Simulation summary

According to HSE06, CaMo2O5(SeO3)2 in P-1 has a calculated least direct gap of 3.76 eV and a calculated band gap with spin-orbit coupling of 3.68 eV. According to HSE06, monoclinic Rb2TcBr4F2 in C2/m has a calculated least direct gap of 2.92 eV.